HSE06 run on interstitial H near the interface of SiO2 on Si(001), 7.1 Å into the Si from interface 1, bonded to 2 Si at charge +1, bonded to 1 Si at charge -1, Fermi level at the VBM of Si, against H2 molecules (remark: one site in one model; its depth differs with its charge; not checked against measurements) finished: formation energy (q = -1) = 2.45 eV